Simulation summary

crystal & case & method & remark & result \\
\hline
α-quartz SiO2(10-10) with 7.6 vicinal silanols per nm² & Si atom (in C3H9Si; bonded to 3 C, and to O of the surface) of the adsorbed product of the step O-H* + SiMe3(NMe2) → O-SiMe3* + HNMe2, 0.76 nm⁻² coverage & r²SCAN+rVV10 & the product may have lower forms & shortest Si-C bond distance 1.85 Å; longest Si–C bond length 1.86 Å; Si(adsorbate)-O(surface) bond distance 1.70 Å; vertical offset Δz from the highest non-H atom of the pre-adsorption surface 1.5 Å \\
Si(100)-(2×1), with one F on each dimer atom & Si atom (bonded to 3 C and N) of intact adsorbed SiMe3(NMe2), coverage 0.85 per nm² & r²SCAN+rVV10 & - & shortest Si-C bond distance 1.86 Å; longest Si–C bond length 1.87 Å; d_Si-N 1.89 Å; vertical offset Δz from the highest non-H atom of the pre-adsorption surface 1.6 Å \\
Ru(0001) slab with an ordered (2×2) overlayer of O adatoms in threefold hcp positions (¼ monolayer) & Si atom (bonded to 4 C) of intact adsorbed SiMe4, 0.99 nm⁻² coverage & r²SCAN+rVV10 & - & shortest Si-C bond distance 1.87 Å; longest Si–C bond length 1.90 Å; vertical offset Δz from the highest non-H atom of the pre-adsorption surface 3.0 Å \\
bare Mo(110) & Si atom (in C3H9Si; bonded to 3 C, and to 3 Mo of the surface) of reacted SiMe3Cl (split into C3H9Si (on Mo) and Cl (on Mo)), coverage 0.89 per nm² & r²SCAN+rVV10 & other products may be lower & shortest Si-C bond distance 1.89 Å; longest Si–C bond length 1.92 Å; shortest Si–Mo bond length to the surface 2.64 Å; longest Si–Mo bond length to the surface 2.75 Å; vertical offset Δz from the highest non-H atom of the pre-adsorption surface 2.2 Å \\